Calculations on the gas-phase bond fission of SiBr2I2 yielding SiBrI2 + Br with B2GP-PLYP-D3(BJ)//ωB97X-D3(BJ) (remark: not checked against measurements) yield a dissociation energy at 0 K of 3.59 eV.
With PBE0-D3(BJ)//ωB97X-D3(BJ), we obtain for the gas-phase dissociation GeMe(NH2)3 → Ge(NH2)3 + CH3 (remark: not checked against measurements) a dissociation energy at 0 K of 3.21 eV.
With CCSD(T)//ωB97X-D3(BJ), we obtain for the gas-phase dissociation MoCl2Br2 → MoCl2Br + Br (remark: not checked against measurements; some of this molecule's thresholds have a large triples correction) a dissociation energy at 0 K of 2.77 eV.
With B2GP-PLYP-D3(BJ)//ωB97X-D3(BJ), we obtain for the gas-phase dissociation FeCpMe(CO) → FeMe(CO) + Cp (remark: not checked against measurements; spin-contaminated) a dissociation energy at 0 K of 2.95 eV.
Calculations on the gas-phase dissociation Si(O)Me2 → SiMe2 + O with PBE0-D3(BJ)//ωB97X-D3(BJ) (remark: not checked against measurements) yield a dissociation energy at 0 K of 6.48 eV.
Calculations on the gas-phase dissociation nBuOH → nPr + CH2OH (parent molecule: 1-butanol) with r2SCAN-D4//ωB97X-D3(BJ) (remark: not checked against measurements) yield a dissociation energy at 0 K of 3.25 eV.
Calculations on the reaction Fe(CO)3(PH3)(g) → Fe(CO)2(PH3)(g) + CO(g) with PBE0-D3(BJ)//ωB97X-D3(BJ) (remark: not checked against measurements; a ground state's spin is unsure) yield a dissociation energy at 0 K of 1.56 eV.
With CCSD(T)//ωB97X-D3(BJ), we obtain for the gas-phase bond fission of SiClBrI2 yielding SiClBrI + I (remark: not checked against measurements) a dissociation energy at 0 K of 2.90 eV.
With ωB97M-V//ωB97X-D3(BJ), we obtain for the gas-phase dissociation IrCp(CO)(NH3) → IrCp(NH3) + CO (remark: not checked against measurements; far from the other functionals) a dissociation energy at 0 K of 2.69 eV.
With ωB97M-V//ωB97X-D3(BJ), we obtain for the reaction SiH(NCO)(g) → SiH(g) + NCO(g) (remark: not checked against measurements) a dissociation energy at 0 K of 4.75 eV.
Calculations on the gas-phase dissociation BBr3(NCMe) → BBr2(NCMe) + Br (NCMe: acetonitrile) with r2SCAN-D4//ωB97X-D3(BJ) (remark: not checked against measurements) yield a dissociation energy at 0 K of 2.72 eV.
With r2SCAN-D4//ωB97X-D3(BJ), we obtain for the gas-phase bond fission of AlH(OSiH3) yielding Al(OSiH3) + H (remark: not checked against measurements) a dissociation energy at 0 K of 1.67 eV.
Calculations on the gas-phase dissociation MoMeCl → MoMe + Cl with ωB97M-V//ωB97X-D3(BJ) (remark: not checked against measurements) yield a dissociation energy at 0 K of 4.10 eV.
With B2GP-PLYP-D3(BJ)//ωB97X-D3(BJ), we obtain for the gas-phase bond fission of SF4Cl yielding SF3Cl + F (remark: not checked against measurements) a dissociation energy at 0 K of 1.81 eV.
Calculations on the gas-phase dissociation InMe3(CO) → InMe3 + CO with r2SCAN-D4//ωB97X-D3(BJ) (remark: not checked against measurements) yield a dissociation energy at 0 K of 0.19 eV.
Calculations on the gas-phase bond fission of CF2ClI yielding CF2Cl + I with r2SCAN-D4//ωB97X-D3(BJ) (remark: not checked against measurements) yield a dissociation energy at 0 K of 1.95 eV.
Calculations on the gas-phase dissociation PtMe3 → PtMe2 + CH3 with CCSD(T)//ωB97X-D3(BJ) (remark: not checked against measurements) yield a dissociation energy at 0 K of 1.19 eV.
Calculations on the gas-phase bond fission of IrI(CO) yielding Ir(CO) + I with PBE0-D3(BJ)//ωB97X-D3(BJ) (remark: not checked against measurements; a ground state's spin is unsure) yield a dissociation energy at 0 K of 2.44 eV.
With ωB97M-V//ωB97X-D3(BJ), we obtain for the gas-phase dissociation InMeCl → InCl + CH3 (remark: not checked against measurements) a dissociation energy at 0 K of 0.60 eV.
With ωB97M-V//ωB97X-D3(BJ), we obtain for the gas-phase fragmentation of Zn(SiH3) into atomic zinc and SiH3 (remark: not checked against measurements) a dissociation energy at 0 K of 0.62 eV.
Calculations on the gas-phase dissociation InMe2(OSiH3) → InMe(OSiH3) + CH3 with B2GP-PLYP-D3(BJ)//ωB97X-D3(BJ) (remark: not checked against measurements) yield a dissociation energy at 0 K of 2.56 eV.
With r2SCAN-D4//ωB97X-D3(BJ), we obtain for the gas-phase bond fission of CaCl2 yielding CaCl + Cl (remark: not checked against measurements) a dissociation energy at 0 K of 4.98 eV.
With PBE0-D3(BJ)//ωB97X-D3(BJ), we obtain for the gas-phase dissociation ZnPh → Zn + Ph (remark: not checked against measurements) a dissociation energy at 0 K of 1.06 eV.
With r2SCAN-D4//ωB97X-D3(BJ), we obtain for the gas-phase dissociation SnF(dmamp) → Sn(dmamp) + F (dmamp: 1-dimethylamino-2-methyl-2-propoxo) (remark: not checked against measurements) a dissociation energy at 0 K of 5.50 eV.